Computed values

Calculations on the BaCu<sub>2</sub>As<sub>2</sub> (0 0 1) surface in I4/mmm (slab: large) with DFT-r2SCAN yield a meta-GGA (r2SCAN) adsorption energy for *Cl of -1.96 eV.
With DFT-r2SCAN, we obtain for the (023) surface of Y3Mg2Cu3 in Cmcm (slab: large) a meta-GGA (r2SCAN) adsorption energy for *Cl of -3.40 eV, a ΔE<sub>ads</sub>(OH) at the r²SCAN level of -2.87 eV and an E<sub>ads</sub>(Cl) − E<sub>ads</sub>(OH) (r²SCAN) of -0.531 eV.